First-principles data

Formula  Space group  System  Theory  Remark  Result
PbRuLaSi  P21/m  -  HSEsol  -  mean density of states in a window of roughly ±0.4 eV centred on EF 0.295 states/eV per atom
PdNb2  P4/nmm  -  r2SCAN  -  mean density of states in a window of roughly ±0.4 eV centred on EF 0.790 states/eV per atom
NbRh5Si  P4/mmm  -  v2-sregTM  -  mean density of states in a window of roughly ±0.4 eV centred on EF 0.709 states/eV per atom
NiCo4Ru4Fe  P4/m  -  BLYP  -  mean density of states in a window of roughly ±0.4 eV centred on EF 1.355 states/eV per atom; near-EF spin polarization -13.24 %; largest local spin magnetic moment μ_spin 2.635 Bohr magnetons
GaZn2V  P4/mmm  -  r2SCAN  -  mean density of states in a window of roughly ±0.4 eV centred on EF 0.325 states/eV per atom
ZrCo2Si2  I4/mmm  -  optPBE-vdW  -  mean density of states in a window of roughly ±0.4 eV centred on EF 0.605 states/eV per atom
Hf2MoGa5  I4/mmm  neutral Ga-on-Hf antisite, 32-atom cell  HSE06  -  mean density of states in a window of roughly ±0.4 eV centred on EF 0.372 states/eV per atom
Ga2Zn6Y  P4/mmm  V(Y) (q = 0), 36-atom simulation cell  HISS  doubtful  mean density of states in a window of roughly ±0.4 eV centred on EF 0.207 states/eV per atom
Ti10Ga3As3  P-62m  -  rMS-RPBEl  -  mean density of states in a window of roughly ±0.4 eV centred on EF 0.705 states/eV per atom
AgMgF4  P21/c  -  mTASK  -  mean density of states in a window of roughly ±0.4 eV centred on EF 0.288 states/eV per atom
La3ZnO  Imma  -  TM  -  mean density of states in a window of roughly ±0.4 eV centred on EF 0.735 states/eV per atom
InNi5V  P4/mmm  Zn(Ni) (10-fold site), 1 of 20 replaced  HSE06  -  mean density of states in a window of roughly ±0.4 eV centred on EF 0.499 states/eV per atom
L12 TiCo3  Pm-3m  Bi substituting for Ti, 1 in 8  PBEsol  -  mean density of states in a window of roughly ±0.4 eV centred on EF 1.268 states/eV per atom; near-EF spin polarization -43.91 %; largest local spin magnetic moment μ_spin 0.989 Bohr magnetons
Zr3GeN  Cmcm  -  LDA  -  mean density of states in a window of roughly ±0.4 eV centred on EF 0.484 states/eV per atom
Ni2PdGe4  R-3m  -  HSE06  -  mean density of states in a window of roughly ±0.4 eV centred on EF 0.269 states/eV per atom
GeCr2VSeS5  P1  -  BEEF-vdW  -  mean density of states in a window of roughly ±0.4 eV centred on EF 0.391 states/eV per atom; near-EF spin polarization 57.31 %; largest local spin magnetic moment μ_spin 2.807 Bohr magnetons